crystal; system; functional; remark; quadrupole coupling C_Q of ¹⁷O [MHz]; field-gradient asymmetry η
a-In-Ga-O (cation ratio In:Ga = 1:2); "O atom (bonded to 1 In and 2 Ga; 2.81 Å from the defect) at interstitial H (charge +1; as a hydroxyl; nearest metals Ga at 2.5 Å, In at 2.9 Å, In at 2.9 Å, Ga at 3.0 Å and Ga at 3.2 Å)"; r²SCAN; "such values missed their lab check; a learned potential made the glass; the structure isn't a minimum in HSE06"; 5.42; 0.70
a-Ga-Zn-O (cation ratio Ga:Zn = 1:1); "O atom (neighbours Ga at 1.82 Å (which has 4 O), Ga at 1.83 Å (4 O), Zn at 2.05 Å (3 O); 2.93 Å from the defect) at an O vacancy holding two H (charge 0; as two H on metals; the missing O was bonded to 2 Ga and 1 Zn; nearest metals Ga at 1.7 Å, Ga at 2.0 Å, Zn at 2.4 Å, Zn at 3.0 Å and Zn at 3.3 Å)"; LAK on r2SCAN geometries; "such values missed their lab check; a learned potential made the glass"; 5.15; 0.66
a-In-Ga-O (cation ratio In:Ga = 1:5); "O atom (bonded to 2 In and 1 Ga; 2.56 Å from the defect) at interstitial H (charge +1; as a hydroxyl; nearest metals Ga at 2.3 Å, In at 2.6 Å, Ga at 2.7 Å, In at 2.9 Å and In at 2.9 Å)"; r²SCAN; "such values missed their lab check; a learned potential made the glass"; 5.52; 0.07
amorphous In-Ga oxide (In:Ga = 1:1); "O atom (bonded to 1 In and 3 Ga; to 1 In and 2 Ga without the defect; 3.08 Å from the defect) at interstitial H (charge -1; as a hydroxyl; nearest metals Ga at 2.4 Å, In at 2.5 Å, In at 2.6 Å, Ga at 3.1 Å and In at 3.2 Å)"; r²SCAN; "such values missed their lab check; a learned potential made the glass; metals trap two of the electrons, and in HSE06 such forms are almost never as stable as charge +1; includes a lasting rearrangement of the glass"; 1.62; 0.24